Computed values

Calculations on the band of the symmetric N-C stretch of CH3 bonded to N (3 modes per cell) at the reacting site after the step La-O-H* + Hf(NMe2)4 → La-O-Hf(NMe2)3* + HNMe2 (earlier: LaCp3 binds at O-H and loses Cp as CpH, then H2O replaces the grafted group's Cp with OH, releasing CpH (twice)) on α-cristobalite SiO2(101) with a single-silanol density of 4.9 nm⁻² (cell covering 1.6 square nanometres) with rev-vdW-DF2 (remark: other bonds also changed, which the equation doesn't show; the product may have lower forms) yield a ⟨d⟩ of the stretching bonds of 1.458 Å.